Computed values

Calculations on a (10$\bar{1}$0)-oriented Y$_3$ZnAl$_2$ surface (space group P$\bar{3}$m1) (thickness t = 4.4 Å) with PBEsol yield a work function φ of 3.29 eV.
With PBEsol, we obtain for InAlO$_3$ (space group R3c) a computed lowest direct band-gap energy E$_{dir}$ of 2.427 eV.
With HSE06, we obtain for NbO-type molybdenum mononitride a density of electronic states g(E) within roughly 0.4 eV on either side of the Fermi level of 0.256 states/eV per atom.
Calculations on Rh$_4$Co (space group C2/m) with r2SCAN yield a magnetization M of 0.60 μB per atom.
Calculations on NbMnRuIr (space group F$\bar{4}$3m) with TM (remark: doubtful: it includes the strain energy of another functional's geometry) yield a formation enthalpy of -0.29 eV per atom.
With DD-r2SCANH+SOC, we obtain for neutral antisite gallium on the scandium sublattice (site 1 of 2) in ordered Sc$_{0.4}$Ga$_{0.4}$Al$_{0.2}$N (space group R3m) (40-atom supercell) a computed maximum gap around the Fermi energy of 2.794 eV and a computed gap between the highest occupied and lowest unoccupied levels of 2.794 eV.
Calculations on La$_3$Co$_2$Ni$_4$ (space group C2/m) with HSE06 (remark: doubtful: it includes the strain energy of another functional's geometry) yield a formation enthalpy of 0.01 eV per atom.
Calculations on a silver atom occupying a palladium lattice site (11-fold site) in hexagonal Pd$_2$Ge (space group P$\bar{6}$2m) (with 8.33% silver) with r2SCAN+rVV10 yield a density of electronic states g(E) within roughly 0.4 eV on either side of the Fermi level of 0.186 states/eV per atom.
Calculations on a niobium atom occupying a manganese lattice site in MnSn$_2$ (manganese distannide) (space group I4/mcm) (site fraction 1/8) with HSE06 (remark: doubtful: it includes the strain energy of another functional's geometry) yield a substitution energy E$_{sub}$ of -0.41 eV.
With r2SCAN, we obtain for a (100)-oriented CsLiCdTe$_2$ surface (space group I$\bar{4}$m2) (thickness t = 11.5 Å) a computed lowest direct band-gap energy E$_{dir}$ of 1.782 eV.
Calculations on a (10$\bar{1}$0)-oriented Zr$_3$RhNi$_2$Ga$_3$ surface (space group P$\bar{6}$2m) (thickness t = 17.9 Å) with PBEsol yield a work function φ of 4.02 eV.
Calculations on a lanthanum atom occupying a hafnium lattice site in HfCl$_2$Br$_2$ (space group P2/c) (site fraction 1/6) with r2SCAN+D3(BJ) yield an a-axis length of 6.298 Å, a b of 7.775 Å, a unit-cell edge length c of 6.318 Å, a doped-site bond distance d$_{avg}$, averaged over the 6 nearest neighbours of 2.878 Å and a relative change in mean atomic volume of 2.106 %.
Calculations on a (001)-oriented Pd$_2$Au$_4$In$_3$ surface (space group C2/c) (thickness t = 5.1 Å) with PBEsol yield a specific surface energy of 0.81 J/m2.
Calculations on TaNb$_{14}$Sb (space group P4/mmm) with HSE06 yield a density of electronic states g(E) within roughly 0.4 eV on either side of the Fermi level of 0.897 states/eV per atom.
Calculations on V2B3 (space group Cmcm) with PBEsol yield a density of electronic states g(E) within roughly 0.4 eV on either side of the Fermi level of 0.394 states/eV per atom.
With PBEsol, we obtain for a (001) film of Ti3In (about 10 Å thick ({10-10} on the underlying hexagonal axes), with Tl for the outermost In) a mean distance to the closest neighbouring atom of 2.795 Å, a thickness between the outermost atoms of 8.923 Å and a distance from a substituted site to the nearest host atom in the film of 2.830 Å.
Calculations on a scandium atom occupying a tungsten lattice site in hexagonal tungsten monocarbide (site fraction 1/18) with PBEsol yield a substitution energy E$_{sub}$ of 1.82 eV.
Calculations on a barium atom occupying a rubidium lattice site in Rb$_2$MnBr$_4$ (space group I4/mmm) (site fraction 1/8) with vdW-DF-C09 (remark: doubtful: it includes the strain energy of another functional's geometry) yield a substitution energy E$_{sub}$ of -0.52 eV.
With optB86b-vdW, we obtain for a neutral vacancy on the antimony sublattice in Ti$_6$VSb$_2$ (space group P$\bar{6}$2m) (27-atom supercell) a density of electronic states g(E) within roughly 0.4 eV on either side of the Fermi level of 1.175 states/eV per atom.
Calculations on a (001)-oriented Pd$_6$Au$_5$Al surface (space group Immm) (thickness t = 18.7 Å) with r2SCAN yield a density of electronic states g(E) within roughly 0.2 eV on either side of the Fermi level of 0.301 states/eV per atom.
With PET-OMat-S (machine-learned potential), we obtain for a neutral Ni-on-Mn antisite in MnFe2PtNi2 (space group Pmmm) (36-atom cell, from the pure elements) a defect formation energy of -0.27 eV.
With mBEEF, we obtain for Hg$_3$STe$_2$ (space group Cm) a V/N of 31.8 A^3/atom.
Calculations on a (100)-oriented MnFe$_2$Ni$_3$ surface (space group P4/nmm) (thickness t = 5.2 Å) with LDA yield a density of electronic states g(E) within roughly 0.2 eV on either side of the Fermi level of 1.335 states/eV per atom, an electron spin polarization in an energy window around E$_F$ of -26.89 % and a largest local magnetic moment (spin contribution) of 3.887 μB.
With r2SCAN, we obtain for the (100) surface of NiAgZn4 (space group C2/m) (4.3 Å film) a density of electronic states g(E) within roughly 0.2 eV on either side of the Fermi level of 0.526 states/eV per atom.
With r2SCAN+D3(BJ)-ATM, we obtain for a phosphorus atom occupying a sulfur lattice site (site 1 of 7) in ordered Hf$_{0.5}$Zr$_{0.5}$S$_{1.75}$Se$_{0.25}$ (space group P3m1) (site fraction 1/28) a computed gap between the highest occupied and lowest unoccupied levels of 0.000 eV.
With SevenNet-l3i5 (machine-learned potential), we obtain for Al$_4$ZrTi$_2$O$_{12}$ (space group R$\bar{3}$) a single-crystal elastic constant C44 of 113.4 GPa, a highest phonon frequency at q = 0 for the cell used in the calculation of 799.3 cm⁻¹, an alloy formation enthalpy from the R$\bar{3}$ parent compounds Al$_4$Ti$_3$O$_{12}$ and Al$_4$Zr$_3$O$_{12}$ of -30.02 meV/atom, a Poisson's ratio (Voigt–Reuss–Hill average) of 0.287, an isotropic aggregate V$_P$ of 9.132 km s⁻¹ and an aggregate shear-wave velocity V$_S$ of 4.994 km s⁻¹.
Calculations on aluminum at a substitutional site in fcc elemental iron (site fraction 1/27) with optB88-vdW (remark: doubtful: it includes the strain energy of another functional's geometry) yield a substitution energy E$_{sub}$ of -1.31 eV.
With HSE06, we obtain for a sheet of MnS$_2$ (manganese disulphide) a computed maximum gap around the Fermi energy of 1.132 eV, a computed gap between the highest occupied and lowest unoccupied levels of 1.132 eV and a largest local magnetic moment (spin contribution) of 3.477 μB.
With PBEsol+SOC, we obtain for a (100)-oriented Fe$_2$PtNi surface (space group I4/mmm) (thickness t = 3.6 Å) (remark: doubtful: it includes the strain energy of another functional's geometry) a specific surface energy of 2.57 J/m2.
With MS0, we obtain for ordered NiS$_{0.5}$Se$_{1.5}$ (space group C2/m) a density of electronic states g(E) within roughly 0.4 eV on either side of the Fermi level of 0.404 states/eV per atom.
With r2SCAN, we obtain for a neutral vacancy on the oxygen sublattice in Ba$_2$OsInO$_6$ (space group Fm$\bar{3}$m) (40-atom supercell) (remark: not the ground state) a computed maximum gap around the Fermi energy of 0.874 eV and a computed gap between the highest occupied and lowest unoccupied levels of 0.874 eV.
Calculations on TiCo (space group Pnma) with TASK yield a density of electronic states g(E) within roughly 0.2 eV on either side of the Fermi level of 0.789 states/eV per atom.